- dissociation step *Ru(CO)3 → *Ru(CO)2 + *CO on the (10-11) facet of Ru: harmonic transition-state theory on r2SCAN+rVV10//rev-vdW-DF2 (remark: the same calculation in rev-vdW-DF2 missed its lab check on barriers; the barrier may be too low, as DFT didn't follow the whole path; an earlier saddle may be higher) log10 k_b (s⁻¹ per site, unit coverages) at 300 °C 5.9
- WF6 adsorbed on α-cristobalite SiO2(101) with 2.4 × 10¹⁴ OSiMe3 and 2.4 × 10¹⁴ OH per cm², undissociated, 0.61 molecules/nm²: r2SCAN+rVV10 (remark: one of several forms of this termination) minimum nonbonded W(ads)···H(surf) distance 3.14 Å, largest change in W-F bond length on adsorption -0.007 Å
- clean (110) surface of tungsten, surface W atom (bonded to 10 W, and to Cl of the adsorbate; level with the adsorbate-free surface's top heavy atom; one of 3 alike) beside the adsorbed product of the step MoO2Cl2 → MoO2Cl* + Cl*, adsorbed at a surface density of 0.88 × 10¹⁴ per cm²: RPBE ΔSCF on r2SCAN+rVV10 geometries (remark: its lab check passed, but had no case like this; the product may have lower forms) W 4f7/2 XPS peak position on a Fermi-referenced binding-energy scale calibrated with one measured line 31.23 eV, W 4f7/2 BE shift from the substrate signal -0.17 eV
- Al at the Σ3 (111)[1-10] symmetric tilt grain boundary (coherent twin) in fcc Ir, substituting for Ir, 3.12 solute atoms per nm²: r2SCAN + Landauer transport (remark: this method missed its lab check on pure metals' clean boundaries; may not be converged) Δγ_GB (specific resistance change from the clean GB) 0.283 fΩ m², resistance–area product (RA) 0.381 fΩ m², mean probability of electron backscattering at the interface 41.8 %, Landauer G/A 1.098 ×10¹⁵ S/m²
- antipolar Pbca HfO2 (100) slab in vacuum (2 cation layers), bare slab, Miller indices for a 10.0 × 5.2 × 5.0 Å cell: PBEsol on r2SCAN+rVV10 geometries (remark: not checked against measurements) surface energy σ (mean of both faces) 1.78 J m⁻², energy with respect to the bulk monoclinic (P21/c) phase 1507.1 meV per cation, polymorph energy of the bulk from which the slab was cut, measured from the monoclinic (P21/c) bulk 42.3 meV per cation, absolute value of the vacuum-level discontinuity across the film 0.00 eV
- gas-phase dissociation MoO(OMe)2 → Mo(OMe)2 + O: B2GP-PLYP-D3(BJ)//ωB97X-D3(BJ) (remark: not checked against measurements; a ground state's spin is unsure) ΔE_diss(0 K) 7.00 eV
- Si(110) with top-site H termination (one H per top Si atom) and 4.8 Br per nm² substituted for H, reaction H(surface) + 1/2 Br2(g) → Br(surface) + 1/2 H2(g), 1.25 nm² slab cell: rev-vdW-DF2//r2SCAN+rVV10 (remark: r2SCAN+rVV10 missed its lab check on metals) ΔE_r averaged over coverage from 0 to this value -1.27 eV
- thermal ALD of CuAl2 on Al-terminated θ-CuAl2(001) from [Cu(iPr-amd)]2, then AlH(CH3)2, doses: 10 Pa for 2 s then 100 Pa for 10 s, with 5 s purges, iPr-amd: N,N'-diisopropylacetamidinate: a mean-field microkinetic model on optB88-vdW//rev-vdW-DF2 (worse than guessing on published processes) (remark: this model missed its lab check; the precursor already loosens a ligand as it lands; the model has no sink for the precursor's carbon, so any that stays limits growth; saturation is unsure, as dense layers rebuild the surface; growth, off the film's composition, with solid AlN favoured; the co-reactant alone keeps depositing its own metal; may be a numerical spike) net growth per cycle (GPC) of Al at 100 °C 19 atoms/nm², net growth per cycle (GPC) of Cu at 100 °C 4.9 atoms/nm²
- gas-phase reaction Li(NEtMe) → LiH + MeN=CHMe: r2SCAN-D4//PBE0-D3(BJ) (remark: not checked against measurements) 298 K reaction enthalpy 137.0 kJ mol⁻¹
- wurtzite ZnO, germanium on the zinc site, lowest-energy configuration for each charge state: HSE06 hybrid DFT (remark: not checked against measurements) lowest eigenvalue of the elastic dipole tensor in charge state +2, with the Fermi level at the VBM (positive for lattice expansion) 3.7 eV, median eigenvalue of P_ij for q = +2 and E_F = E_v (positive = lattice expansion) 6.0 eV, maximum principal elastic dipole, charge +2, E_F − E_VBM = 0 (positive for expansion) 6.0 eV
- Rh5Si3 (Pbam): rev-vdW-DF2 heat of formation -0.72 eV atom⁻¹
- AlN(10-10), with one NH2 on each top Al and one H on each top N, after replacing 4.3 NH2 per nm² by F, removal of one surface atom as AlF3(g), 0.93 nm² cell: HSE06//r2SCAN+rVV10 (remark: not checked against measurements; an upper bound) ΔE_removal at the most favorable site found, with any ligands drawn from the surface 7.17 eV
- amorphous Al2O3 with 7.2 OH per nm², reaction O-[C2H5]* + MoO2Cl2 → O-MoO2Cl* + [C2H5]Cl at a full inhibitor layer of iodoethane (bound by EtI + H* → C2H5* + HI; 4.5 per nm²), 1.11 nm² cell: HSE06-D3(BJ)//r2SCAN+rVV10 (remark: not checked against measurements; from a constrained structure, not a true saddle; one patch of a glass that a learned potential made; the slab has a lower form) TS energy relative to separated reactants 0.70 eV, E_TS − E_IS, with the adsorbed state as initial state (IS) 1.76 eV
- ZnO:Be (P63mc, [Be] = 1.2×10²¹ cm⁻³, 2.78% of Zn sites), neutral dopants arranged periodically, fixed undoped r2SCAN cell, without spin-orbit interaction: HSE06 on r2SCAN geometries (remark: this method missed its lab check) computed doping-induced band gap change between the host-like band edges 0.043 eV
- the gas-phase dissociation LaH(NHMe)2⁻ → LaH(NHMe) + NHMe⁻: ωB97M-V//ωB97X-D3(BJ) (remark: not checked against measurements) dissociation energy D_0 3.71 eV
- gas-phase dissociative ionization e⁻ + Zn(OH)(dmap) → Zn(OH)⁺ + dmap + 2 e⁻, dmap: 1-dimethylamino-2-propoxo: PBE0-D3(BJ)//ωB97X-D3(BJ) (remark: not checked against measurements) thermochemical threshold at 0 K 12.70 eV
- NiAl (Pm-3m), substrate-free layer, 1.07 nm thick, parallel to the (111) plane, 13 atomic layers, symmetric Al termination: RPBE on rescaled r2SCAN geometries density of states at the Fermi level 0.332 states/(eV atom)
- clean GaAs(001)-c(4×4)α, neutral C atom on As's site, 1.28 nm² cell: HSE06-D3(BJ)//r2SCAN+rVV10 (remark: r2SCAN+rVV10 missed its lab check; its electronic state is in doubt; may include the trapping of the dopant's carrier) segregation energy from the eighth atomic layer to the sixth atomic layer (negative if favourable) 0.03 eV
- amorphous In-Ga-Zn-O (In:Ga:Zn = 1:1:4), In atom (bonded to 5 O; 2.92 Å from the defect) at interstitial H (charge +1; as a hydroxyl; nearest metals Zn at 2.5 Å, In at 2.6 Å, Ga at 2.7 Å, In at 2.8 Å and Zn at 2.9 Å): HSE06 on r2SCAN geometries (remark: such values missed their lab check, which had only other elements; a learned potential made the glass) QCC C_Q for In-115 -214 MHz
- reaction C2H5Br(g) + e⁻ → CH3CHBr⁺(g) + H(g) + 2e⁻, parent molecule: bromoethane: PBE0-D3(BJ)//ωB97X-D3(BJ) thermochemical threshold at 0 K 11.80 eV
- YCo2Si2 (I4/mmm), (111) top surface, current along [1-10], single crystal with fully diffuse surfaces: r2SCAN + a Boltzmann size-effect model (remark: not checked against measurements; its bulk resistivity comes from a calculation that missed its lab check) ρ(295 K) of a square wire, w = h = 5 nm 51.7 micro-ohm cm, ρ(295 K) of a square wire, w = h = 10 nm 34.2 micro-ohm cm, ρ(295 K) of a square wire, w = h = 20 nm 25.1 micro-ohm cm
- Si(001)/SiO2 interface, Si dangling bond (backed by three Si, a model of the Pb1 centre) near the interface, 0.6 Å into the Si from interface 2, total charge +1, reaction: Si-H → bare Si + H in a nearby bond: r2SCAN meta-GGA (remark: one path at one site in one model; the same calculation in HSE06 missed its lab check) energy of the transition state relative to the neutral passivated site alone and a hole at the valence edge of Si 2.51 eV, energy of the final state relative to the neutral passivated site alone and a hole at the valence edge of Si 1.87 eV
- isolated H⁰–Si⁰ atom pair, most stable electronic state found: scalar-relativistic r2SCAN energy of the highest occupied orbital at an internuclear distance of 1.2 Å -4.78 eV
- gas-phase ligand exchange Ir(acac)(CO)2 + Si2H6 → IrH(CO)2 + CH3C(O)CHC(CH3)OSiH2SiH3, acac: acetylacetonate: ωB97X-D3(BJ) S(products) − S(reactants) at 298 K and 1 bar 45.4 J/(mol K), ΔZPE of reaction -0.9 kJ mol⁻¹